Simulation summary

V6MoMn5 (Immm) / r2SCAN + spin-orbit coupling / orbital magnetic moment of molybdenum with spins along the b axis -0.004 μB / Mo orbital moment for magnetization along the c axis -0.003 μB